{"compound": "orthorhombic Sc4As2PS", "space_group": "Imma", "method": "r²SCAN", "volume per atom [Å3/atom]": 19.4}
{"compound": "orthorhombic ordered Cd0.5Hg0.5S(100)", "space_group": "Pna2_1", "system": "film 7.2 angstroms in thickness", "method": "HSE", "theoretical minimum direct band gap [eV]": 2.012}
{"compound": "2H delafossite CuAlO2", "system": "Cu-site Cd (Cd_Cu), site fraction 1/8", "method": "BEEF-vdW", "total magnetic moment per cell [μ_B]": 0.938, "largest atomic spin magnetic moment [μ_B]": 0.173}
{"compound": "Fe2Co4CGe2", "system": "thin film exposing the (101) face, slab thickness ca. 12 Å, Miller indices {111} in the underlying cubic lattice, Pt substitution at the outermost Co positions", "method": "GGA-PBEsol", "workfunction [eV]": 5.40}